Computed values

Compound  Symmetry  System  Method  Remark  IP [eV]  experiment
ZrAuIn  F-43m  (311) surface, ending in In over Zr, from the bulk band edges  HSE06  -  4.47  -
double perovskite Sr2SmSbO6  -  (001) facet, terminated by 2 O over SmSb, from the bulk band edges  r2SCAN  4f levels left out  5.78  -
ZnNi(CN)4  #132  (100) facet, terminated by half a plane of Zn over 2 N, from the bulk band edges  r2SCAN  -  7.07  -
ZnInF3  Cmcm  (041) surface, ending in In over F, F and Zn, from the bulk band edges  r²SCAN+rVV10  -  4.72  -
γ-MnP4  -  (110) facet, terminated by P over P, P, P and MnP2, from the bulk band edges  HSE06  -  5.84  -
C7H14AgF3O3S4Si  #4  (001) facet, terminated by H over half a plane of H, H, C and 2 H, from the bulk band edges  r²SCAN+rVV10  -  4.81  -
C2H6K3O8P  #2  (100) facet, terminated by half a plane of O over H, from the bulk band edges  HSE06  -  6.60  -
Ge(SO3)2  #14  (10-1) facet, terminated by O over O, from the bulk band edges  HSE06  -  9.56  -
SnS  #63  (001) facet, terminated by SnS over SnS, from the bulk band edges  r²SCAN+rVV10  -  4.99  SnS (Pnma): ionisation energy 4.71 eV (single crystal, 300 K, XPS)
BaZnOS  Cmcm  (010) surface, ending in S over Ba, from the bulk band edges  HSE06  -  6.23  -
BaLaBS4  #11  (10-1) facet, terminated by B over S, from the bulk band edges  HSE06  -  5.48  -
SmCuS2  #14  (001) facet, terminated by half a plane of S over Cu, from the bulk band edges  HSE06  4f levels left out  5.82  -
NaPrTiO4  #129  (101) facet, terminated by O over Pr, from the bulk band edges  HSE06  4f levels left out  5.93  -
HgGa4P4Se  #160  (11-20) facet, terminated by HgGa4P4Se over HgGa4P4Se, from the bulk band edges  HSE06  -  5.41  -
LiSbF4  P213  (110) surface, ending in SbF over F, from the bulk band edges  r2SCAN  -  7.84  -
quadruple perovskite CaCu3Mn4O12  -  (100) facet, terminated by 2 O over 2 O and 4 Mn, from the bulk band edges  r2SCAN  -  6.34  -
C14H16N2O8Zn  #2  (110) facet, terminated by H over 2 H, H (out of 3 H) and C, from the bulk band edges  HSE06  -  5.78  -
Ag2CdSnSe3S  #8  (111) facet, terminated by Se over Sn, from the bulk band edges  r²SCAN+rVV10  -  5.54  -
spinel MgIn2O4  Fd-3m  (311) surface, ending in half a plane of In over 3 O, from the bulk band edges  r2SCAN  -  6.65  -
Bi4Ge3O12  #220  (110) facet, terminated by O over half a plane of Bi, O and Ge, from the bulk band edges  r2SCAN  -  6.82  -
CuAs2O6  #15  (110) facet, terminated by O (out of AsO) over As (out of AsO) and 2 O, from the bulk band edges  r2SCAN  -  8.20  -
LiBa2GaS4  #11  (10-1) facet, terminated by Li over Ba, from the bulk band edges  r²SCAN+rVV10  -  4.28  -
CdC6O4Cl2·3H2O  #15  (010) facet, terminated by 2 H over half a plane of O4H4 and 2 Cl, from the bulk band edges  HSE06  -  5.92  -
krauskopfite (BaSi2O4(OH)2·2H2O)  -  (001) facet, terminated by H (out of O3H) over O (out of SiOH), H, SiH (out of SiOH), H, 3 O (out of O3H) and BaO, from the bulk band edges  HSE06  -  8.04  -